Computed values

Task: estimate the rev-vdW-DF2 result for the band of the Si-O stretch of OH bonded to Si (2 modes per cell) at the reacting site before the step O-H* + HfCl4 → O-HfCl3* + HCl on Si(100)-(2×1) with coadsorbed OH and H (one pair per dimer, all OH along one edge of the dimer row) (supercell cross-section 1.2 nm²).
Answer: mean length of the stretching bonds 1.685 Å

Q: What does DFT (r2SCAN) give for Nb at the Ga position in wurtzite GaN (charge state +2) (remark: such values missed their lab check, which had only other elements)?
A: The initial-state Ga 2p binding-energy shift from the perfect crystal (mean over 3 atoms 3.2 Å from the defect's centre) is 0.94 eV and the initial-state Ga 2p binding-energy shift from the perfect crystal (mean over 9 atoms 3.3 Å from the defect's centre) is 0.94 eV.

Q: What does ωB97M-V//ωB97X-D3(BJ) give for the gas-phase dissociative ionization e⁻ + Ti(CF3)(OMe)3 → Ti(OMe)3 + CF3⁺ + 2 e⁻ (remark: not checked against measurements)?
A: The thermochemical threshold energy at 0 K is 11.49 eV.

Task: estimate the PBEsol on HSE06 geometries result for Ca at the In position in bixbyite In2O3 (charge +1, spin 1, on the In site with 6 O at a mean 2.18 Å, about Ci symmetry, nucleus: In with 6 O at 2.11 to 2.24 Å, 2.23 Å from the atom with the most spin, mean of 2 alike) (remark: a lower, rearranged state exists; the isotropic part lacks core polarization).
Answer: isotropic ¹¹⁵In hyperfine coupling a -34.0 MHz and axial ¹¹⁵In hyperfine coupling b (A∥ = a + 2b) -1.14 MHz